Compound  Space group  System  Theory  Atomic volume [Å³/atom]
ZrWSn2Se4S4  C2/m  +0.75% equibiaxial strain in (100)  r²SCAN  26
zincblende SiGe  -  -  PET-OMat-S (machine-learned potential)  22